Computed values

BaCu(CO3)F2 [Pbcm, #57] by r²SCAN, with a whole hole => absorption cross-section at the first O K-edge peak with a full core hole 0.672 Mb, O K-edge first-peak energy with a full core hole 533.35 eV, O K-edge energy at the first inflection point (full core hole) 531.1 eV, energy of the strongest O K-edge peak (full core hole) 538.9 eV
LiCrPO4 [P2_1/m, #11] by r²SCAN, with a whole hole => absorption cross-section at the first O K-edge peak with a full core hole 1.653 Mb, O K-edge first-peak energy with a full core hole 537.07 eV, O K-edge energy at the first inflection point (full core hole) 533.0 eV, energy of the strongest O K-edge peak (full core hole) 537.1 eV
Li3CuO2F2 [Cmmm, #65] by r²SCAN, with a whole hole => absorption cross-section at the first O K-edge peak with a full core hole 0.953 Mb, O K-edge first-peak energy with a full core hole 529.04 eV, O K-edge energy at the first inflection point (full core hole) 528.6 eV, energy of the strongest O K-edge peak (full core hole) 540.9 eV
Ni2Mn3O8 [C2/m, #12] by r²SCAN, with a whole hole => absorption cross-section at the first O K-edge peak with a full core hole 1.096 Mb, O K-edge first-peak energy with a full core hole 530.4 eV, O K-edge energy at the first inflection point (full core hole) 529.8 eV, energy of the strongest O K-edge peak (full core hole) 530.4 eV
SrCu3Sn4O12 [Im-3, #204] by r²SCAN, with a whole hole => absorption cross-section at the first O K-edge peak with a full core hole 0.261 Mb, O K-edge first-peak energy with a full core hole 530.12 eV, O K-edge energy at the first inflection point (full core hole) 529.7 eV, energy of the strongest O K-edge peak (full core hole) 535.3 eV
Cr2P2O7 [C2/m, #12] by r²SCAN, with a whole hole => absorption cross-section at the first O K-edge peak with a full core hole 1.512 Mb, O K-edge first-peak energy with a full core hole 536.89 eV, O K-edge energy at the first inflection point (full core hole) 533.3 eV, energy of the strongest O K-edge peak (full core hole) 536.9 eV
Cu3Mo2O8(OH)2 [P-1, #2] by r²SCAN, with a whole hole => absorption cross-section at the first O K-edge peak with a full core hole 0.910 Mb, O K-edge first-peak energy with a full core hole 530.94 eV, O K-edge energy at the first inflection point (full core hole) 529.5 eV, energy of the strongest O K-edge peak (full core hole) 530.9 eV
NaCu(SO4)F [C2/c, #15] by r²SCAN, with a whole hole => absorption cross-section at the first O K-edge peak with a full core hole 1.547 Mb, O K-edge first-peak energy with a full core hole 536.21 eV, O K-edge energy at the first inflection point (full core hole) 534.3 eV, energy of the strongest O K-edge peak (full core hole) 537.5 eV
KNiPO4 [Pna21] by r²SCAN, with a whole hole => absorption cross-section at the first O K-edge peak with a full core hole 1.526 Mb, O K-edge first-peak energy with a full core hole 536.46 eV, O K-edge energy at the first inflection point (full core hole) 531.2 eV, energy of the strongest O K-edge peak (full core hole) 536.5 eV
Sr2CuTeO6 [I4/m] by r²SCAN, with a whole hole => absorption cross-section at the first O K-edge peak with a full core hole 0.246 Mb, O K-edge first-peak energy with a full core hole 529.6 eV, O K-edge energy at the first inflection point (full core hole) 529.1 eV, energy of the strongest O K-edge peak (full core hole) 536.8 eV
Sr2GdCu3O7 [Pmmm] by r²SCAN, with a whole hole => absorption cross-section at the first O K-edge peak with a full core hole 0.373 Mb